Relaxed structures from a DFT study of an ordered monolayer of the carboxylic acid C11H5F17O2 (R-COOH → RCOO* + ½ H2, R = 1H,1H,2H,2H-perfluorodecyl) on bare W(110)

They can include metastable forms, forms that only their symmetry keeps from distorting, and reference structures, such as a clean host or a free molecule. Many lattices were held, and may come from another functional. Learned potentials proposed many of the starting structures, and made any amorphous part.

A slab (11 C, 17 F, 4 H, 2 O and 16 W atoms), relaxed in rev-vdW-DF2 with the first 8 atoms held:
50
Lattice="5.4756 0 0 -1.8252 5.1624 0 0 0 42" pbc="T T F"
W 0.913 1.291 1
W 3.65 1.291 1
W 0 3.872 1
W 2.738 3.872 1
W 0 0 3.235
W 2.738 0 3.235
W -0.913 2.581 3.235
W 1.825 2.581 3.235
W 3.642 1.298 5.433
W 0.917 1.286 5.519
W -0.003 3.874 5.508
W 2.734 3.882 5.517
W 2.784 0.063 7.719
W 4.505 2.495 7.673
W 1.816 2.574 7.689
W 3.652 5.117 7.706
O 0.374 2.789 9.309
O -0.453 5 9.366
C 0.64 4.15 9.607
H 2.283 3.82 10.885
C 1.299 4.312 10.952
H 3.3 0.219 11.147
H -0.13 2.821 11.671
C 0.452 3.669 12.069
H -0.252 4.393 12.506
F 2.214 2.174 12.657
C 1.333 3.122 13.173
F -0.119 1.35 13.73
F 2.109 4.121 13.715
C 0.509 2.429 14.304
F -0.45 3.315 14.716
F 2.274 1.066 15.133
C 1.31 1.94 15.558
F 5.312 0.139 16.089
F 1.914 3.021 16.126
C 0.431 1.228 16.653
F -0.539 2.101 17.059
F 0.375 5.04 17.522
C 1.234 0.757 17.922
F 1.832 1.844 18.486
F 3.405 4.123 18.462
C 0.351 0.054 19.018
F 4.855 0.924 19.429
F 0.268 3.838 19.909
C -0.682 4.745 20.285
F 1.758 0.654 20.862
F 3.279 2.981 20.913
C 3.919 4.067 21.392
F 3.008 4.932 21.89
F -0.736 3.678 22.396

A slab (11 C, 17 F, 4 H, 2 O and 20 W atoms), relaxed in rev-vdW-DF2 with the first 10 atoms held:
54
Lattice="-6.3882 2.5812 0 -0.9126 -5.1624 0 0 0 42" pbc="T T F"
W -2.738 -3.872 1
W -6.388 -1.291 1
W -3.65 -1.291 1
W -0.913 -1.291 1
W -4.563 1.291 1
W -4.563 -2.581 3.235
W -1.825 -2.581 3.235
W -5.476 0 3.235
W -2.738 0 3.235
W 0 0 3.235
W -2.729 -3.851 5.486
W -6.389 -1.296 5.495
W -3.647 -1.288 5.511
W -0.91 -1.291 5.499
W -4.576 1.264 5.466
W -0.946 -5.131 7.65
W -4.594 -2.588 7.668
W -1.782 -2.594 7.726
W -2.713 0.013 7.663
W -5.474 0.076 7.719
O -3.212 -2.388 9.317
O -4.055 -0.191 9.368
C -4.309 -1.556 9.609
H -6.994 -1.842 10.405
C -4.881 -1.879 10.964
H -4.811 -2.972 11.081
C -6.327 -1.428 11.187
H -6.427 -0.331 11.169
H -4.221 -1.419 11.723
F -1.8 0.314 12.05
C -6.797 -1.945 12.531
F -5.778 1.832 12.559
F -2.064 -2.827 12.697
C -1.88 -4.17 12.907
F -5.986 -1.453 13.529
F -3.591 -0.017 13.988
C -2.25 -4.494 14.402
F -4.121 -3.053 14.515
F -0.953 -0.614 14.673
C -2.849 0.819 14.775
F -1.542 -3.636 15.191
F -5.483 0.037 15.922
C -3.169 0.483 16.281
F -5.823 -3.064 16.53
F -2.913 -0.845 16.477
C -4.65 0.77 16.715
F -3.263 -3.944 17.085
F -0.913 -2.652 17.939
C -4.963 0.424 18.212
F -4.707 -0.899 18.436
F -0.384 -0.593 18.504
C -6.441 0.686 18.652
F -4.164 1.174 19.025
F -6.558 0.357 19.959

A slab (11 C, 17 F, 4 H, 2 O and 24 W atoms), relaxed in rev-vdW-DF2 with the first 12 atoms held:
58
Lattice="-8.2133 0 0 -0.9126 -5.1624 0 0 0 42" pbc="T T F"
W -8.213 -3.872 1
W -5.476 -3.872 1
W -2.738 -3.872 1
W -6.388 -1.291 1
W -3.65 -1.291 1
W -0.913 -1.291 1
W -7.301 -2.581 3.235
W -4.563 -2.581 3.235
W -1.825 -2.581 3.235
W -5.476 0 3.235
W -2.738 0 3.235
W 0 0 3.235
W -8.226 -3.891 5.487
W -2.74 -3.875 5.497
W -5.464 -3.842 5.471
W -6.388 -1.293 5.505
W -3.645 -1.28 5.494
W -0.911 -1.298 5.492
W -0.917 -5.158 7.735
W -7.34 -2.587 7.651
W -4.596 -2.625 7.742
W -1.823 -2.601 7.658
W -5.43 -0.012 7.65
W -2.71 -0.012 7.655
O -6.767 -0.178 9.35
O -6.049 -2.426 9.395
C -5.732 -1.079 9.605
H -3.4 -2.086 10.302
H -5.606 -4.886 10.851
C -5.04 -0.768 10.913
C -3.884 -1.724 11.231
F -2.19 -0.053 11.248
F -1.14 -2.619 11.515
H -5.798 -0.808 11.715
H -4.233 -2.607 11.787
C -2.814 -1.016 12.032
C -1.722 -1.985 12.584
F -8.122 -0.446 12.659
F -7.099 -2.943 13.019
F -3.375 -0.344 13.099
F -2.37 -2.921 13.347
C -0.591 -1.331 13.451
C -7.762 -2.344 14.059
F -6.028 -0.72 14.319
F -1.172 -0.651 14.479
F -5.005 -3.303 14.59
F -8.43 -3.298 14.767
C -6.704 -1.681 15.021
C -5.65 -2.682 15.62
F -3.827 -1.142 15.796
F -7.366 -1.096 16.058
F -2.909 -3.75 16.257
F -6.311 -3.619 16.363
C -4.563 -2.019 16.537
C -3.554 -3.023 17.193
F -5.175 -1.342 17.551
F -2.641 -2.305 17.888
F -4.184 -3.861 18.046
